Simulation summary

PBEsol ΔSCF on r2SCAN+rVV10 geometries predicts that a V atom (in C3H8O2V; bonded to 2 O and H, and to O of the surface) of the adsorbed product of the step O-VO(OiPr)2* → O-VHO(OiPr)* + Me2C=O (earlier: VO(OiPr)3 binds at O-H and loses OiPr as iPrOH) on α-cristobalite SiO2(101) with 4.9 Q³ silanols/nm² (adsorbate coverage of 0.61 per nm²) (remark: its lab check passed, but had no case like this; its calibration, in a metal, may not carry over; the product may have lower forms; less sure, as electrons probably drifted into a level that the hole pulls down; less sure for a transition metal in a compound) has a binding energy Eb of the vanadium 2p3/2 level with respect to the vacuum level of the surface without adsorbates (calibrated to one measured line) of 522.14 eV.